We ran vdW-DF-cx on Pt1 S4 Zr1 [#10] (sheared by +4.5% between the [010] and [001] axes) and found that its energy relative to the unstrained cell is 4.775 meV/atom and its shear stress is 1.746 GPa.

We ran PBE on As1 Ca6 N2 Sb1 [#225] (+2.4% equibiaxial strain in (110), other strain components zero) and found that its energy relative to the unstrained cell is 11.15 meV/atom and its mean in-plane stress, positive in tension is 3.234 GPa.

When Ge1 O6 Si2 [#21] (uniaxial strain ε = -2% along [100]) is calculated with rigid-ion Morse (force field), the energy relative to the unstrained cell is 2.232 meV/atom and the uniaxial stress, positive in tension is -2.375 GPa.

We ran PBE on In3GaO6 [R3] (+1% biaxial strain in the (0001) plane) and found that its energy relative to the unstrained cell is 2.295 meV/atom and its mean in-plane stress, positive in tension is 3.155 GPa.

When a sheet of CuSnO2 (+1% uniaxial strain along a shortest lattice vector) is calculated with PBE+D3(BJ)+U, the energy relative to the unstrained cell is 0.489 meV/atom and the uniaxial stress, positive in tension is 0.507 N/m.

When Pt1 Se10 Sn4 [#164] (uniaxial strain ε = +2% along [11-20]) is calculated with r2SCAN+rVV10, the energy relative to the unstrained cell is 3.148 meV/atom and the uniaxial stress, positive in tension is 1.939 GPa.

We ran r2SCAN+D3(BJ) on ZnC2S4 [P21/c] (-0.5% uniaxial strain along [001]) and found that its energy relative to the unstrained cell is 0.049 meV/atom and its uniaxial stress, positive in tension is -0.143 GPa.

When KAlMo2O8 [P-3m1] (-2.4% biaxial strain in the (0001) plane) is calculated with PET-OMat-S (machine-learned potential), the energy relative to the unstrained cell is 9.586 meV/atom and the mean in-plane stress, positive in tension is -3.775 GPa.

When Co3 Ni1 Si8 [#47] (+3% [001] uniaxial strain, lateral dimensions fixed) is calculated with PBE (remark: doubtful), the energy relative to the unstrained cell is 9.615 meV/atom.

We ran PBE on Cu1 Na1 O1 [#139] (uniaxial strain ε = -3% along [100]) and found that its energy relative to the unstrained cell is 3.008 meV/atom and its uniaxial stress, positive in tension is -1.973 GPa.

We ran PET-OMat-S (machine-learned potential) on potassium hexabromoselenate (K₂SeBr₆) [#225] (uniaxial strain ε = -1% along [110]) and found that its energy relative to the unstrained cell is 0.159 meV/atom and its uniaxial stress, positive in tension is -0.148 GPa.

When Ga3Al2InN3P3 [P31m] (+3% biaxial strain in the (11-20) plane) is calculated with PBE, the energy relative to the unstrained cell is 16.21 meV/atom and the mean in-plane stress, positive in tension is 5.597 GPa.